Calculated properties

Task: estimate the r²SCAN result for YNiAl2 (Cmcm) (remark: without LO-TO splitting).
Answer: highest Γ-point phonon frequency 368 cm⁻¹

Q: What does HSE06 + SOC give for conduction electrons in calcium ferrite-type CaAl2O4 (Pnma)?
A: The thermopower at 900 K for a doping level of 1e+18 cm⁻³ is -640 uV/K, the thermopower at 900 K for a doping level of 1e+19 cm⁻³ is -442 uV/K, the thermopower at 900 K for a doping level of 1e+20 cm⁻³ is -249 uV/K and the thermopower at 900 K for a doping level of 1e+21 cm⁻³ is -96 uV/K.

Task: estimate the r²SCAN result for GaAlO3 (Pna2_1) (T/K = 300).
Answer: phonon thermal conductivity 4.4 W/m-K, monoisotopic lattice thermal conductivity 4.4 W/m-K, phonon thermal conductivity κph in grains of size 100 nm 3.4 W/m-K, lattice component of thermal diffusivity 1.5 mm²/s, CV per unit volume 2.97 MJ/(m³ K) and anharmonic linewidth/frequency (heat-capacity-weighted, %) 1.7

Q: What does r2SCAN + SOC give for Ba2SrBN3 (P4/mmm) (remark: The undoped crystal's own electrons and holes change the coefficient by 10 μV/K or more up to 10¹⁸ per cm³ at 900 K, and the second set's often at heavier doping and lower temperature too. Those values hang on the gap, and on giving electrons and holes the same relaxation time. r2SCAN usually makes a gap too narrow. HSE06 gives these bands a gap of 1.80 eV)?
A: The σ/τ (undoped, 600 K) is 0.00014 ×10¹⁸ per Ω m s and the σ/τ (undoped, 900 K) is 0.011 ×10¹⁸ per Ω m s.

Task: estimate the r²SCAN result for ZnGa2SeS3 (P1) (T/K = 600).
Answer: 3rd-order/2nd-order force ratio in percent for thermal displacements with classical statistics 25, four-phonon scattering as a percentage of all scattering of heat-carrying phonons 13 and coherence contribution to lattice thermal conductivity in percent 2

Task: estimate the r²SCAN result for NiTi2S4 (C2/m).
Answer: wavenumber shift per unit pressure of the highest-lying mode 5.6 cm-1/GPa, Grueneisen coefficient of the highest-lying vibrational mode 1.14, lowest mode gamma of vibrations at 50 cm-1 or higher 0.89 and modulus of volume elasticity 79 GPa

Task: estimate the r²SCAN result for CaTi2O4-type MgAl2O4.
Answer: gravimetric heat capacity at constant volume (298 K) 0.821 J/(g K)

Q: What does HSE06 + SOC give for conduction electrons in NaY(BH4)4 (Cmcm)?
A: The maximum PF/τ at 300 K is 6.1 ×10¹⁰ W/(m K² s), the maximum PF/τ at 600 K is 15 ×10¹⁰ W/(m K² s) and the maximum PF/τ at 900 K is 23 ×10¹⁰ W/(m K² s).

Task: estimate the r2SCAN+U result for SrCeI4 (C2/c).
Answer: root mean square displacement (RMSD) of Sr along the crystallographic a axis at 298 K 0.149 Å, √⟨u_b²⟩ of Sr at 298 K 0.149 Å, rms displacement of Sr along c at 298 K 0.145 Å, root mean square displacement (RMSD) of Ce along the crystallographic a axis at 298 K 0.111 Å, √⟨u_b²⟩ of Ce at 298 K 0.124 Å and rms displacement of Ce along c at 298 K 0.109 Å

Q: What does HSE06 + SOC give for positive charge carriers (holes) in LaPtSbO6 (P312) (remark: The holes are so heavy that they may hop rather than move in bands, which the calculation assumes)?
A: The thermopower at 900 K for a doping level of 1e+18 cm⁻³ is 856 uV/K, the thermopower at 900 K for a doping level of 1e+19 cm⁻³ is 657 uV/K, the thermopower at 900 K for a doping level of 1e+20 cm⁻³ is 459 uV/K and the thermopower at 900 K for a doping level of 1e+21 cm⁻³ is 258 uV/K.

Task: estimate the r²SCAN result for Ca3Ir(CN)3 (P6_3/m).
Answer: average frequency weighted by the Ca partial VDOS 176 cm⁻¹, average frequency weighted by the Ir partial VDOS 136 cm⁻¹, average frequency weighted by the C partial VDOS 730 cm⁻¹ and average frequency weighted by the N partial VDOS 521 cm⁻¹

Q: What does r²SCAN give for InVO2(SeO3)2 (Pm)?
A: The modulus of volume elasticity is 37 GPa.